We ran r²SCAN on monoclinic gadolinium zirconate (space group Cc) and found that its magnetic moment per atom is 0.0 μ_B/atom.
We ran r2SCAN+rVV10 on monoclinic LiSc2Te4 (space group C2/m) and found that its magnetic moment per atom is 0.0 μ_B/atom.
We ran r2SCAN+rVV10 on monoclinic La29As24Te4Se3 (space group C2/m) and found that its magnetic moment per atom is 0.0 μ_B/atom.
When K2La8O8Te5 (space group I4/mmm) is calculated with r²SCAN, the magnetic moment per atom is 0.0 μ_B/atom.
We ran rev-vdW-DF2 on Cu2TeI (space group R3m) and found that its magnetic moment per atom is 0.0 μ_B/atom.
We ran r²SCAN on NaCl-type ThGe and found that its magnetic moment per atom is 0.0 μ_B/atom.
We ran r²SCAN on Co7Ge2 (space group P21/m) and found that its magnetic moment per atom is 1.2 μ_B/atom.
We ran r²SCAN on hexagonal Sc4HC2SbO (space group P6_3mc) (remark: the magnetic order is undecided) and found that its magnetic moment per atom is 0.0 μ_B/atom.
When FeB-type zirconium monogermanide is calculated with r²SCAN, the magnetic moment per atom is 0.0 μ_B/atom.
We ran r²SCAN on Zr3SnC2 MAX phase and found that its magnetic moment per atom is 0.0 μ_B/atom.
We ran r2SCAN+D4 on Sb2AsSe2 (space group C2/m) and found that its magnetic moment per atom is 0.0 μ_B/atom.
We ran r2SCAN+U on orthorhombic SrV10O15 (space group Cmce) (remark: the magnetic order is undecided) and found that its magnetic moment per atom is 0.0 μ_B/atom.
We ran r²SCAN on rhombohedral Sc2Co3Ga (space group R-3m) (remark: the magnetic order is undecided) and found that its magnetic moment per atom is 0.6 μ_B/atom.
When orthorhombic Ag2TeO2F4 (space group Pbcn) is calculated with r²SCAN, the magnetic moment per atom is 0.0 μ_B/atom.
When orthorhombic ordered In0.5Ga0.5N (space group Pmc2_1) is calculated with r²SCAN, the magnetic moment per atom is 0.0 μ_B/atom.
We ran r²SCAN on rhombohedral NaCa15Y31GeO64 (space group R3m) and found that its magnetic moment per atom is 0.0 μ_B/atom.
We ran r2SCAN+rVV10 on Li2CdSe2 (space group P42/nmc) and found that its magnetic moment per atom is 0.0 μ_B/atom.
When cubic Ac2Sn2O7 (space group Fd-3m) is calculated with r²SCAN, the magnetic moment per atom is 0.0 μ_B/atom.
When SrZr3N4 (space group C2/m) is calculated with r²SCAN, the magnetic moment per atom is 0.0 μ_B/atom.
When cubic NaPd7O12 (space group Im-3) is calculated with r²SCAN, the magnetic moment per atom is 0.0 μ_B/atom.
We ran r²SCAN on cubic FeCoAs (space group F-43m) and found that its magnetic moment per atom is 1.3 μ_B/atom.
We ran r²SCAN on hexagonal CsTh6Al7Si11 (space group P-6m2) and found that its magnetic moment per atom is 0.0 μ_B/atom.
We ran r2SCAN+rVV10 on tetragonal K2PtSiTe4 (space group I4/mcm) and found that its magnetic moment per atom is 0.0 μ_B/atom.
We ran r²SCAN on K2NaSr2GaAs2Te2 (space group Ibam) and found that its magnetic moment per atom is 0.0 μ_B/atom.